DFT results

Within r²SCAN, B on Si's site next to Cl on C's site in 4H-SiC (P63mc) is found to have a binding energy E_b (> 0 is attractive) for B(Si) (q = -1) + Cl(C) (q = +3) → (B(Si)-Cl(C)) (q = +2) of 3.00 eV, a binding energy E_b (> 0 is attractive) for B(Si) (q = -1) + Cl(C) (q = +2) → (B(Si)-Cl(C)) (q = +1) of 2.56 eV, a binding energy E_b (> 0 is attractive) for B(Si) (q = -1) + Cl(C) (q = +1) → (B(Si)-Cl(C)) (q = 0) of 2.18 eV and a binding energy E_b (> 0 is attractive) for B(Si) (q = -1) + Cl(C) (q = 0) → (B(Si)-Cl(C)) (q = -1) of 1.65 eV. Within HSE, the (102) surface of CdSiN2 (I-42d) (ending in N over Cd2Si2N2, from the bulk band edges) is found to have a VBM depth below vacuum of 6.51 eV.